Formula; Symmetry; Functional; Result
ThCo2H2; P6/mmm; SevenNet-0 (machine-learned potential); "Voigt–Reuss–Hill shear modulus 22.76 GPa; VRH Young's modulus 64.54 GPa; C11 164.4 GPa; C12 121.2 GPa; C13 106.0 GPa; C33 182.0 GPa"
NbCr2Si6; C222; MACE-MPA-0 (machine-learned potential); "Voigt–Reuss–Hill shear modulus 143.0 GPa; VRH Young's modulus 349.2 GPa; VRH Poisson's ratio 0.221; longitudinal acoustic velocity (polycrystalline average) 8.759 km/s; vt (polycrystal) 5.241 km/s; θD from the mean sound velocity 735.3 K"